Calculated properties

Formula, Space group, Functional, Plasma energy of the conductivity under 0.5 eV by DMFT [eV]
ZrMn6Ga2Sn4, P6/mmm, "r2SCAN+DMFT at 600 K with a fixed double counting, paramagnetic, from the conductivity under 0.5 eV", 3.36